DFT results

ordered AlAs$_{0.5}$Sb$_{0.5}$ (Cm, no. 8) | DFT (PBEsol) | lattice constant a: 7.253 Å | lattice constant b: 4.188 Å | lattice constant c: 7.272 Å | density: 3.996 g/cm³ | mean distance to the nearest neighbour: 2.518 Å | mean distance from Sb to its 4 nearest neighbours: 2.626 Å
alpha-KHF2 (I4/mcm) | r2SCAN meta-GGA | lattice constant a: 5.607 Å | lattice constant c: 6.705 Å | density: 2.461 g/cm³ | mean distance to the nearest neighbour: 1.538 Å | shortest distance between two atoms: 1.141 Å [experiment: a = 5.681, c = 6.824 Å (tetragonal), density 2.37 g/cm³]
MoCr3O8 (Pm) | DFT (PBE) | lattice constant a: 4.854 Å | lattice constant b: 2.921 Å | lattice constant c: 9.467 Å | β of the conventional cell: 90.97 °
ordered Ge$_{0.25}$Si$_{0.75}$O$_{2}$ (C2, no. 5) | r2SCAN meta-GGA | lattice constant a: 7.053 Å | lattice constant b: 7.044 Å | lattice constant c: 6.922 Å | density: 2.751 g/cm³ | mean distance to the nearest neighbour: 1.625 Å | mean distance from Ge to its 4 nearest neighbours: 1.735 Å